Calculated properties

A neutral missing Al atom (next to 6 Al, 7 Cu and 1 Ti) in Al$_{5}$Cu$_{7}$Ti [C2, monoclinic] (26-site supercell, all Δμ = 0 relative to the elemental phases) was studied in PET-MAD-S 1.6 (machine-learned potential), where its formation energy E$_{f}$ equals 2.06 eV. Sb substituting for Sn in Ca3ZnAl3Sn2 [P31m] (1 in 12) was studied in DFT (LDA), where its DOS near E$_{F}$ (about ±0.4 eV) equals 0.355 states/eV per atom. Within MACE-MPA-0 (machine-learned potential), Ru$_{2}$ZrSi$_{2}$ [I4/mmm, tetragonal] (remark: without LO-TO splitting) is found to have a maximum zone-center phonon frequency (no LO-TO splitting) of 477 cm-1. Within r2SCAN+rVV10+SOC, vanadium substituting for molybdenum in W2TiMoS8 [P3m1] (on 1 of 4 sublattice sites) is found to have a substitution energy of 0.01 eV.